According to rev-vdW-DF2, the reaction Ni(CO)4* → Ni(CO)3* + CO* on Ni-terminated δ-Ni2Si(100) (axes b < a < c) precovered with 7.6 H per nm² (surface cell area 1.05 nm²) (remark: the barrier may be too high, as the path starts above the reactants' lowest state; the layer rearranges into a higher form than its reference, and a lower one may exist) has a Ni-C distance in the transition state (breaking bond) of 2.74 Å, a magnitude of the transition state's imaginary frequency (rigid slab) of 24 cm-1, a net Bader charge on the adsorbate in the transition state of -0.50 e and a zero-point correction to the forward barrier of 0.00 eV.